r2SCAN+D3(BJ) predicts that Hf3 S6 Se2 Sn1 in C2/m has an energy of mixing from Sn2SeS3 and Hf2SeS3 in the P-3m1 structure of 41.24 meV/atom.